We ran r2SCAN+rVV10 on ferroelectric t-BaTiO3(001) (P4mm) between (001)-oriented platinum plates with no voltage across them (17 cation planes thick, ending in TiO2, fcc Pt strained to fit the film, abrupt single-domain model, with Sn in place of all the outermost cations at its top interface, polarized toward the top interface, reached by spontaneous reversal from the opposite polarity, planes counted from the interface that the polarization points away from) (remark: not checked against measurements) and found that its average cation charge from Bader analysis in cation layer 13 is 2.28 e, its average cation charge from Bader analysis in cation layer 14 is 1.57 e, its average cation charge from Bader analysis in cation layer 15 is 2.27 e, its average cation charge from Bader analysis in cation layer 16 is 1.58 e and its average cation charge from Bader analysis in cation layer 17 is 2.26 e.